We ran DFT-r2SCAN on a neutral O vacancy (VO) in CdSn3Nb2O9 [Cm, no. 8] and found that its ΔM_tot per vacancy is 0.00 Bohr magnetons.

We ran r²SCAN+rVV10 on Rb4ZrTe4 [P42/nmc] and found that its ρ is 3.81 g/cm3, its energy relative to the most stable decomposition products is -27 meV atom⁻¹ and its E_coh per atom is 3.37 eV per atom.

We ran DFT-r2SCAN on a (10-1)-oriented HoRuSi2 surface [P2_1/m, no. 11] and found that its work function φ is 3.40 eV.

We ran r²SCAN+rVV10 on a (310)-oriented Rb2Pb2O3 surface [I2_13, no. 199] and found that its surface formation energy is 0.52 J/m2.

When ZrPd8 [I4/mmm, no. 139] is calculated with DFT-r2SCAN, the total magnetic moment per atom is 0.00 Bohr magnetons per atom.

We ran DFT-PBEsol on Cr3B2 [P4/mbm, no. 127] and found that its formation energy is -0.48 eV per atom.

When xenotime-type dysprosium arsenate is calculated with DD-r²SCANH (remark: 4f levels left out), the computed band gap Eg is 7.71 eV.

When a (011)-oriented Pr3Cu4Si4 surface [Immm, no. 71] is calculated with DFT-r2SCAN, the work function φ is 3.35 eV.